First-principles data

* BaCaAu4Si4 in Cmmm: optB88-vdW (remark: doubtful: it includes the strain energy of another functional's geometry) energy of mixing from CaAu2Si2 and BaAu2Si2 in the I4/mmm structure 15.87 meV/atom
* two-layer pseudowollastonite (CaSiO$_3$), ε$_{biax}$ = -1% in the (001) plane: evGW0@r2SCAN theoretical band gap 7.6 eV
* Cu4PtRuMg2 in I4/mmm, no. 139: DFT (r2SCAN) net moment 0.1 μB/atom
* Ba2Pb2P2O in I4/mmm: DFT (PBEsol) bulk modulus 51 GPa